Computed values

TiCrAl6 [P4/mmm], neutral missing Cr atom, relative to the pure elements, supercell of 32 atoms by hybrid DFT (HSE06) (remark: doubtful: it includes the strain energy of another functional's geometry) → E_f 1.57 eV
MnCo5Al4 [P4/mmm], neutral C interstitial defect, relative to the pure elements, supercell of 40 atoms by DFT (r2SCAN) (remark: doubtful) → E_f 1.75 eV
GaAl3PSb3 (11-20) [R3m], 4.2 Å slab by DFT (PBEsol) → IP 5.30 eV
A-La2O3, Si substitutional on O (6-fold site), x_Si = 11.1% by optB88-vdW → total spin moment per cell 2 μB, maximum spin magnetic moment on a single atom 1.234 μB
SrMgAgAl2 [Imm2] by r²SCAN+D3(BJ)-ATM → volume per atom 23.0 A^3/atom
HfCoSi3 (100) [Cmmm], 7.6 Å slab by DFT (r2SCAN) → surface energy 1.93 J m⁻²
Sr2Au3AgAl4 [C222], Ga substituting for Al (site 3 of 3), 1 in 12 by DFT (r2SCAN) → near-Fermi-level density of states (DOS, window half-width ≈ 0.4 eV) 0.444 states/eV per atom
filled beta-Mn-type Mo3Ni2N, neutral missing Mo atom, supercell of 24 atoms by HISS → near-Fermi-level density of states (DOS, window half-width ≈ 0.4 eV) 0.486 states/eV per atom
Nb4CuGaC2 [P-6m2] by MACE-MPA-0 (machine-learned potential) → bulk elastic modulus 153 GPa
La6PtMg2 [P-62m] by MS-B86bl → calculated band gap 0.00 eV
Cu4Sn3Bi [Pmm2], Pb substitutional on Bi, 1 out of 4 by hybrid DFT (HSE06) → substitution energy 0.04 eV
Mg7NiO8 [P4/mmm], neutral missing O atom (site 3 of 4), supercell of 32 atoms by DFT (r2SCAN) → avg. 1NN radial relaxation around the defect (+ outward, − inward) 0.014 Å, greatest distance moved by any host atom 0.018 Å